Calculated properties

The (10-10) surface of K2NaBi (space group P63/mmc) (9.8 Å film) was studied in MS0 (remark: doubtful: it includes the strain energy of another functional's geometry), where its surface energy σ equals 0.44 J m-2. The (010) surface of Li2PtO3 (space group C2/m) (4.5 Å film) was studied in PBEsol, where its surface energy σ equals 2.70 J m-2.